Simulation summary

| crystal | system | method | remark | isotropic component of the boron-11 hyperfine interaction [MHz] | b(¹¹B) (A∥ = a + 2b) [MHz] | boron-11 quadrupole coupling constant (QCC) [MHz] | net spin within the atom's Voronoi cell [electrons] |
|---|---|---|---|---|---|---|---|
| hexagonal BN | B$_{N}$ center, at the measured lattice, charge +1, spin 1/2, about C1 symmetry, nucleus: B with 2 N at 1.41 to 1.44 Å and 1 B at 1.71 Å, 1.71 Å from the atom with the most spin | DD-PBE0 on HSE06 geometries | the state is in doubt | 79.1 | 13.2 | 4.01 | 0.135 |